Calculated properties

amorphous InGaZnO4, In atom (neighbours O at 2.06, 2.13, 2.17, 2.19, 2.21 and 2.43 Å; nearest metal Ga at 3.02 Å; 4.19 Å from the defect) at an O vacancy (charge +1; the missing O was bonded to 1 Ga and 3 Zn; nearest metals Ga at 1.6 Å, Zn at 2.0 Å, Zn at 2.7 Å, Zn at 2.8 Å and Ga at 3.6 Å) by LAK on r²SCAN geometries (remark: not checked against measurements; a learned potential made the glass; the isotropic part lacks core polarization; this form is never the stable one in HSE06) -> isotropic hyperfine constant A_iso of ¹¹⁵In 18.3 MHz, principal hyperfine parameter Aii of ¹¹⁵In (smallest in magnitude) 17.0 MHz, ¹¹⁵In HFCC (intermediate-magnitude principal component) 17.5 MHz, A_max(¹¹⁵In) (hyperfine principal value of largest magnitude) 20.5 MHz
CH2* → CH* + H* on the Si-terminated C54-TiSi2(111) surface by optB88-vdW//rev-vdW-DF2 (remark: not checked against measurements) -> reaction energy E_rxn, non-interacting separate adsorbates -0.02 eV
amorphous SiO2 with 4.1 OH per nm², band of the bend of CH bonded to two C and Hf (the 4th highest in wavenumber of 5 such; 2 modes per cell) at the reacting site before the step O-H* + O-Hf(C5H5)(NMe2)2* → (O)2Hf(C5H5)(NMe2)* + HNMe2 (earlier: HfCp(NMe2)3 binds at O-H and loses NMe2 as HNMe2), 1.5 nm² cell by GGA-PBEsol (remark: not checked against measurements; one small patch, and a learned potential made the glass) -> infrared intensity I⊥ (per cell, field perpendicular to the surface plane) 0.2 km/mol
free-standing Hf0.5Zr0.5O2 slab (parent phase: polar orthorhombic Pca21, orientation: (100), cation layers: 4), polar axis c, Hf and Zr in alternate planes, bare by r²SCAN+rVV10 (remark: not checked against measurements) -> parent-crystal ΔE vs. bulk monoclinic (P21/c) 38.7 meV per cation
single-layer h-BN (no substrate) with Sn_B next to V_N by HSE -> thermodynamically stable charge state with the Fermi level at mid-gap 0.00 e, most positive stable charge state 1 e, minimum stable charge state -1 e
zinc-blende AlAs [F-43m], Si on Al's site next to a vacancy of Al, in the lowest form on its migration path by HSE (remark: not checked against measurements) -> algebraically smallest eigenvalue of Pij, the elastic dipole tensor, in the -2 charge state with EF at the valence-band edge (positive if the crystal expands) -8.2 eV, intermediate principal value of the force dipole tensor (elastic dipole, positive for dilation of the crystal) in the -2 charge state, EF at the valence band top -7.6 eV, largest principal value of the elastic dipole tensor in charge state -2 with the Fermi level at the VBM (positive for lattice expansion) -6.8 eV
nickel monoaluminide [Pm-3m], O bound to the Al vacancy, O next to 4 Al and 1 Ni, one Ni atom moved from its own site to a site of Al by r²SCAN (remark: rough, from a coarse k-mesh) -> relaxation volume ΔV_rel -2.6 Å^3
GeHF2–SiH3 + H2O (aqueous Ge–Si cleavage, SiGe cluster model), 3 further explicit waters, in pure water, associative path by DLPNO-CCSD(T)/CBS//B3LYP-D4 plus ωB97M-V/SMD solvation (remark: this method missed its lab check; the change with temperature is unreliable; ωB97M-V's barriers for Ge and SiGe are far above those from measured etch rates) -> log10 of the per-bond transition state theory rate in s⁻¹ at 80 °C in pure H2O -14.7, log10 of the per-bond transition state theory rate in s⁻¹ at 160 °C in pure H2O -11.0
La on the Hf sublattice paired with a missing O atom at the 180° ferroelectric domain wall on (100) in polar orthorhombic (Pca2₁) Hf0.5Zr0.5O2, with the tetragonal pattern reversed and the polar layers in register, cations ordered in planes that alternate along c, charge +1, defect at (0, 0, 0) and (-0.25, -0.25, 0.25) of the non-polar parent's cell, 3-fold O site, one defect per 51 Å² of wall by PBEsol on r²SCAN+rVV10 geometries (remark: not checked against measurements; a lower state, in which the wall leaves or distant rows reverse, isn't counted; the wall slides freely from some places; the wall is held partway through a step, so it depends on the defects' spacing; uncorrected for its images' field, which can attract the wall) -> trapping energy of the defect at the domain wall, positive if attractive 0.979 eV
CHCC adsorbate on Ru(10-11) by rev-vdW-DF2 -> d(C_ads–Ru_surf), shortest 2.02 Å, d_max(C-C) within the adsorbate 1.39 Å, r(C–H) within the adsorbate 1.10 Å
amorphous Si3N4 with 4.3 NH2 and 4.3 NH per nm², reaction N-H* + Mo(NtBu)2(NMe2)2 → N-Mo(NtBu)2(NMe2)* + HNMe2 (Mo(NtBu)2(NMe2)2 = bis(tert-butylimido)bis(dimethylamido)molybdenum) at a full inhibitor layer of acetylacetone (enol) (bound by Hacac + NH2* → C5H7O2* + NH3; 3.4 per nm²), less one molecule per cell,, 1.16 nm² cell, gas at 10 Pa by transition-state theory on ωB97M-V//r²SCAN+rVV10 (remark: not checked against measurements; from a constrained structure, not a true saddle; its edge-sharing tetrahedra may be unusually reactive; one patch of a glass that a learned potential made; the slab has a lower form; with estimated vibrations) -> log10 of the backward rate constant (s⁻¹) at 250 °C 7.6, base-10 logarithm of the reactive sticking coefficient, 250 °C -31.5
gaseous Al(OH), name: hydroxoaluminium by ωB97M-V without VV10//ωB97X-D3(BJ) (remark: not checked against measurements) -> static isotropic electronic polarizability α_iso 6.63 Å^3
gas-phase oxidative addition of Si2H6 to Pt(CH3)2(CO) to form Pt(SiH3)2(CH3)2(CO) by ωB97M-V//ωB97X-D3(BJ) (remark: this method missed its lab check on activation energies) -> activation enthalpy at 298 K relative to the separated reactants on the singlet surface -50.9 kJ mol⁻¹
amorphous InGaZnO_x (In/Ga/Zn molar ratio 4/2/3), Zn atom (bonded to 4 O; 2.39 Å from the defect) at interstitial H (charge -1; as a hydroxyl; nearest metals Zn at 2.4 Å, Ga at 2.5 Å, Zn at 3.0 Å, In at 3.2 Å and Ga at 3.3 Å) by r²SCAN (remark: such values missed their lab check; a learned potential made the glass; it may ionize in a larger cell; metals trap two of the electrons, and in HSE06 such forms are almost never as stable as charge +1; includes a lasting rearrangement of the glass) -> ⁶⁷Zn C_Q 11.8 MHz, quadrupolar asymmetry parameter ηQ 0.77
bare Si(100) in the p(2×2) buckled-dimer reconstruction, Br atom (in Br3Ti; bonded to Ti, and to Si of the surface; one of 2 alike) of reacted TiBr4 (split into Br3Ti (on Si) and Br (on Si)), coverage 0.85 per nm² by r²SCAN+rVV10 (remark: other products may be lower) -> interatomic distance between bonded Br and Ti atoms 2.63 Å, adsorbate–surface Br–Si bond length 2.37 Å, height relative to the topmost heavy atom of the surface before adsorption 1.6 Å
amorphous gallium zinc oxide with an atomic Ga:Zn ratio of 1:5, Zn atom (neighbours O at 1.93, 1.93 and 2.01 Å; H at 1.78 Å; nearest metal Zn at 2.71 Å; 1.78 Å from the defect) at an O vacancy holding one H (charge +1; as H on metal; the missing O was bonded to 4 Zn; nearest metals Zn at 1.8 Å, Zn at 1.9 Å, Zn at 1.9 Å, Zn at 2.7 Å and Ga at 3.8 Å) by HSE06 on r²SCAN geometries (remark: such values missed their lab check; a learned potential made the glass) -> ⁶⁷Zn C_Q -15.4 MHz, quadrupolar asymmetry parameter ηQ 0.38
m-zirconium(IV) oxide, Zr-site Fe (Fe_Zr), charge -1, spin 5/2, about C1 symmetry, nucleus: O with 1 Fe at 1.96 Å and 2 Zr at 2.03 to 2.14 Å, 1.96 Å from the atom with the most spin by r²SCAN on HSE06 geometries (remark: in a test radical the isotropic part was over 25% off the all-electron value) -> Fermi contact hyperfine coupling a_iso of ¹⁷O -15.9 MHz, ¹⁷O dipolar hyperfine coupling T (A∥ = a_iso + 2T) -2.82 MHz
the reaction AlH2Br* → AlHBr* + H* on W(110) by harmonic transition-state theory on RPBE//rev-vdW-DF2 -> decadic logarithm of the forward rate coefficient in s⁻¹ at 200 °C 12.9, decadic logarithm of the forward rate coefficient in s⁻¹ at 300 °C 12.9, decadic logarithm of the forward rate coefficient in s⁻¹ at 400 °C 12.9, log10 kb (s⁻¹ per site, unit coverages) at 300 °C 11.1, reactive sticking coefficient at 300 °C (log10) 0.0
scission of surface-bound COOH into surface-bound CO and OH on Mo(111) by r²SCAN+rVV10//rev-vdW-DF2 (remark: not checked against measurements) -> reaction energy E_rxn, non-interacting separate adsorbates -1.06 eV
addition reaction MoOCl4 + BCl3 → Mo(BCl2O)Cl5 in the gas phase by ωB97X-D3(BJ) -> Mo partial charge in the first reactant (Hirshfeld scheme) 0.82 e, reacting B-Cl bond distance in reactant 2 1.74 Å, B–Cl Mayer bond order in the second reactant (reacting bond) 1.33, q_Hirshfeld(B) in reactant 2 0.16 e
trimethyl(pyrrolidino)silane adsorbed on amorphous Al2O3 with 7.2 OH per nm², coverage 0.90 per nm², intact by rev-vdW-DF2//r²SCAN+rVV10 (remark: not checked against measurements; one small patch, and a learned potential made the glass; the surface is metastable, as it has a lower form; a bond of the surface opens) -> ΔE_ads (negative means binding) -1.07 eV
pentamagnesium digallide [Ibam], r2SCAN structure, axes c < a < b by r²SCAN -> Sharvin conductance per unit area through the (111) plane 0.480 ×10¹⁵ S/m²
(Mg, Hf)-codoped w-AlN with Mg on 16.7% and Hf on 16.7% of cation sites, (0001) film at +2% biaxial strain, one quasi-random Al32Mg8Hf8N48 cell by GGA-PBEsol (remark: not checked against measurements) -> a-axis lattice parameter 3.309 Å, lattice parameter c 4.904 Å
Mo(NH2)F3* dissociation to Mo(NH2)F2* and F* on the Mo/N termination of β-Mo2N(001) by harmonic transition-state theory on rev-vdW-DF2 (remark: this method missed its lab check on barriers; an earlier saddle may be higher) -> decadic logarithm of the forward rate coefficient in s⁻¹ at 200 °C 4.2, decadic logarithm of the forward rate coefficient in s⁻¹ at 300 °C 5.8, decadic logarithm of the forward rate coefficient in s⁻¹ at 400 °C 6.9, log10 kb (s⁻¹ per site, unit coverages) at 300 °C 8.2
ZrO2:Be (3.12 cat%) in the monoclinic P21/c phase with compensating V_O on 1.56% of sites, clamped to the polar phase's (001) plane at -2% biaxial strain, in its own lowest orientation, one quasi-random Zr31BeO63 cell by GGA-PBEsol (remark: not checked against measurements) -> mean strain-clamped static permittivity, electronic plus ionic 19.4, static relative permittivity perpendicular to the film plane, strain held fixed, long axis along the normal and twofold axis lying in the plane 16.4, direction-averaged optical permittivity 5.24, lowest principal static dielectric constant at constant strain 16.2, second-largest principal static permittivity at constant strain 20.7, largest principal static dielectric constant at fixed strain 21.2
amorphous In-Ga-Zn oxide (In:Ga:Zn = 5:1:6), Ga atom (bonded to 4 O; 3.58 Å from the defect) at interstitial H (charge -1; as H on metal; nearest metals Ga at 1.6 Å, Ga at 2.4 Å, Zn at 2.4 Å, Zn at 2.9 Å and In at 3.2 Å) by r²SCAN (remark: such values missed their lab check; a learned potential made the glass; usually not the lowest form at this charge) -> gallium-71 quadrupolar coupling C_Q 15.1 MHz, quadrupolar asymmetry parameter ηQ 0.73
LaPt2Ge2 [P4/nmm], r2SCAN structure by PBEsol + Boltzmann transport with a constant mean free path (remark: not checked against measurements) -> transverse orbital magnetoresistance ratio averaged over three axes for field times mean free path of 100 T nm 2.5 %, transverse orbital magnetoresistance ratio averaged over three axes for field times mean free path of 1000 T nm 61 %, orbital magnetoresistance with field parallel to current (average of three axes, B times mean free path = 100 T nm) 0.80 %, orbital magnetoresistance with field parallel to current (average of three axes, B times mean free path = 1000 T nm) 15 %
Ni2ZnGe [Fm-3m] by RPBE (remark: not checked against measurements) -> squared intraband plasma frequency in energy units, ħ²ω_p² 39.1 eV²
gallium monoarsenide [F-43m], As PKA, bonded to 4 Ga, 144-atom cell at 0 K, kicked along [-0.2 -1 -0.57], 29° from pointing at a bonded neighbour, on a line that passes 1.2 Å from the Ga atom 2.1 Å ahead, one trajectory after a recoil of 22.6 eV by HSE06 on r²SCAN geometries (remark: not checked against measurements) -> excess energy of the relaxed damaged cell over the undamaged cell 2.72 eV
gas-phase dissociative electron attachment e⁻ + Fe(iPr-amd) → Fe⁻ + iPr-amd, iPr-amd: N,N'-diisopropylacetamidinato by B2GP-PLYP-D3(BJ)//ωB97X-D3(BJ) (remark: not checked against measurements; a ground state's spin is unsure) -> thermochemical onset at 0 K 2.84 eV
reaction cyclo[CH(SiH2)CHCHCHCH]* → cyclo[CH(SiH)CHCHCHCH]* + H* on Si-terminated hexagonal MoSi2(10-11) by harmonic transition-state theory on RPBE//rev-vdW-DF2 -> decadic logarithm of the forward rate coefficient in s⁻¹ at 200 °C 13.0, decadic logarithm of the forward rate coefficient in s⁻¹ at 300 °C 13.1, decadic logarithm of the forward rate coefficient in s⁻¹ at 400 °C 13.1, log10 kb (s⁻¹ per site, unit coverages) at 300 °C 7.5
gas-phase reaction ZrCp2Cl2 + H2O → ZrCpCl2(OH) + CpH by PBE0-D3(BJ) -> absolute value of the TS imaginary frequency 1106 1/cm, dTS(O-H), breaking bond 1.302 Å, dTS(Zr-C), breaking bond 3.728 Å, dTS(C-H), forming bond 1.342 Å, dTS(Zr-O), forming bond 2.077 Å